Calculated properties

compound, symmetry, system, method, result
B2 CuZr, -, +1.6% uniaxial strain along [110], PBEsol, density of states within about 0.2 eV of the Fermi energy 1.339 states/eV per atom; mean Fermi speed 3.068 10⁵ m/s; spin polarization P close to the Fermi level -1.69 %; highest spin magnetic moment among all atomic sites 0.055 μ_B; strain energy 1.113 meV atom⁻¹
hexagonal AlC2GeSc4, P-6m2, "+3% uniaxial strain along [0001], other dimensions held", LDA, density of states within about 0.2 eV of the Fermi energy 0.492 states/eV per atom
WAs2, C2/m, -, r2SCAN, density of states within about 0.2 eV of the Fermi energy 0.378 states/eV per atom
orthorhombic AgAlCuPt, Pmmm, -1.6% uniaxial strain along [010], LAK, density of states within about 0.2 eV of the Fermi energy 0.341 states/eV per atom; mean Fermi speed 7.850 10⁵ m/s
rhombohedral Ni3PbS2Sn, R-3m, +1% biaxial strain in the (0001) plane, PBE, density of states within about 0.2 eV of the Fermi energy 0.516 states/eV per atom; strain energy 0.957 meV atom⁻¹; average in-plane stress (tensile positive) 0.924 GPa
tetragonal Pd, I4/mmm, -, AM05, density of states within about 0.2 eV of the Fermi energy 1.491 states/eV per atom; mean Fermi speed 4.256 10⁵ m/s
orthorhombic C2Ge2Si3Sn, Pmm2, -0.75% uniaxial strain along [010], PBE, density of states within about 0.2 eV of the Fermi energy 0.343 states/eV per atom
Bi2NiTe4, -, 2D slab, PBE, density of states within about 0.2 eV of the Fermi energy 0.702 states/eV per atom